| Formula | Symmetry | System | Method | Remark | Surface energy σ [J/m2] |
|---|---|---|---|---|---|
| AlCrFeW | No. 216 | (110) surface, t_film = 4.1 Å | PBEsol+SOC | - | 2.60 |
| AgCu3Ru2 | No. 38 | (010) surface, t_film = 3.8 Å | r2SCAN meta-GGA | - | 1.84 |
| AsCuPd6 | No. 139 | (100) surface, t_film = 10.1 Å | r2SCAN meta-GGA | - | 1.37 |
| Al7In6 | No. 166 | (10-11) surface, t_film = 4.8 Å | HSE06 hybrid DFT | doubtful: it includes the strain energy of another functional's geometry | 0.63 |
| Co5NiPt6 | No. 71 | (001) surface, t_film = 5.6 Å | r2SCAN meta-GGA | doubtful: it includes the strain energy of another functional's geometry | 2.11 |
| HfN2Zn | No. 156 | (11-20) surface, t_film = 9.7 Å | vdW-DF2 | doubtful: it includes the strain energy of another functional's geometry | 1.50 |
| GeO4Si | No. 14 | (001) surface, t_film = 9.4 Å | rev-vdW-DF2 | doubtful: it includes the strain energy of another functional's geometry | 1.96 |
| ZrAu | P4/nmm | (110) surface, 12.4 Å film | SevenNet-0 (machine-learned potential) | - | 1.13 |